Relaxed structures from a DFT study of the reaction Si3H8* → SiH3SiH2SiH2* + H* on Si-terminated Mo3Si(110) precovered with 17.0 O per nm²

They can include metastable forms and reference structures, such as a clean host or a free molecule. Learned potentials proposed many of the starting structures, and made any amorphous part.

A slab (Mo48O23Si24), relaxed in rev-vdW-DF2 with the first 32 atoms held:
95
Lattice="11.9807 0 0 -3.9936 11.2955 0 0 0 25" pbc="T T F"
Si 5.99 0 6
Si 9.984 1.412 6
Si 1.997 2.824 6
Si 5.99 4.236 6
Si -1.997 5.648 6
Si 1.997 7.06 6
Si 5.99 8.472 6
Si -1.997 9.884 6
Mo 0.499 0.706 6.865
Mo 3.494 0.706 6.865
Mo -0.499 3.53 6.865
Mo 8.486 3.53 6.865
Mo 4.493 6.354 6.865
Mo 7.488 6.354 6.865
Mo 0.499 9.178 6.865
Mo 3.494 9.178 6.865
Mo 7.987 0.706 7.729
Mo 5.99 2.118 7.729
Mo 3.994 3.53 7.729
Mo 1.997 4.942 7.729
Mo 0 6.354 7.729
Mo -1.997 7.766 7.729
Mo 7.987 9.178 7.729
Mo 5.99 10.589 7.729
Mo 1.498 2.118 8.594
Mo 10.483 2.118 8.594
Mo 6.489 4.942 8.594
Mo 9.485 4.942 8.594
Mo 2.496 7.766 8.594
Mo 5.491 7.766 8.594
Mo -1.498 10.589 8.594
Mo 1.498 10.589 8.594
Si 7.967 11.276 9.313
Si 3.987 5.595 9.438
Si 8.01 7.04 9.429
Si -0.044 8.508 9.446
Si 4.05 1.399 9.459
Si 7.984 2.814 9.477
Si -0.002 4.318 9.464
Si 4.019 9.937 9.476
Mo 2.536 3.579 10.329
Mo 1.466 6.324 10.325
Mo 6.548 9.218 10.345
Mo 5.473 3.49 10.442
Mo -1.493 6.395 10.395
Mo -2.585 9.201 10.435
Mo 9.496 0.591 10.473
Mo 6.57 0.737 10.459
Mo 0.056 2.191 10.9
Mo 5.979 6.338 11.004
Mo 3.982 7.728 10.988
Mo 2.023 0.728 11.095
Mo 10.002 3.52 11.131
Mo 2.003 9.157 11.076
Mo 8.015 4.863 11.329
Mo 0.031 10.639 11.285
O 10.982 0.784 12.003
Mo 8.329 7.526 11.992
Mo -0.383 7.929 12.05
O -3.008 10.629 12.028
Mo 4.345 2.021 12.142
Mo 3.273 5.079 12.123
Mo 7.67 2.217 12.182
Mo 0.614 4.846 12.154
Mo 4.523 10.18 12.242
Mo 7.233 10.032 12.633
O 6.634 6.771 12.903
O -0.91 9.67 12.907
O 1.374 8.62 13.04
O 4.833 0.206 13.127
O 2.515 1.313 13.065
O 9.588 2.643 13.096
O 7.204 4.037 13.121
O 8.883 5.817 13.115
Si 1.252 2.373 13.197
Si 5.559 4.121 13.162
Si 2.619 7.575 13.25
Si 6.46 0.214 13.286
Si -1.495 5.982 13.282
O 1.908 6.104 13.362
Si 5.102 7.306 13.415
Si 10.561 1.408 13.543
O 1.931 3.821 13.483
O 5.685 8.921 13.482
O 8.508 8.725 13.645
O -0.596 4.79 13.833
O 4.816 5.476 13.767
O 3.276 10.219 13.811
O 7.163 1.53 13.948
O 4.816 2.851 13.877
O -1.141 7.461 14.002
O 5.998 11.261 13.999
O 0.032 1.839 14.194
Si -1.877 9.138 14.285
O 3.769 7.615 14.417
